With r²SCAN, we obtain for the (101̄0) facet of hcp Ba a vacuum work function of 2.31 eV. Experiment gives Ba (Im-3m) a work function of 2.5 eV (value at 0 K).
Calculations on the (110) facet of D03 Fe₃Ge with r²SCAN yield a vacuum work function of 4.62 eV.
With r²SCAN, we obtain for the (130) facet of CoIr₄ (I4/m) a vacuum work function of 4.87 eV.
Calculations on the (110) facet of AlCuTb₂ (P4/mmm) with r²SCAN yield a vacuum work function of 3.35 eV.
Calculations on the (131) surface of Sc5TiN6 (C2/m) with r²SCAN yield a vacuum work function of 2.55 eV.
With r²SCAN, we obtain for the (110) facet of C₅HfZr₄ (I4/mmm) a vacuum work function of 4.07 eV.
Calculations on the (105) surface of ThSi2-type YSi2 (I41/amd) with r2SCAN+rVV10 yield a vacuum work function of 3.90 eV. As measured, YSi2 (phase not stated) has a work function of 3.48 eV (thermionic emission).
With r²SCAN, we obtain for the (102) facet of Al₂NiRh (P4/mmm) (spin-restricted) a vacuum work function of 4.92 eV.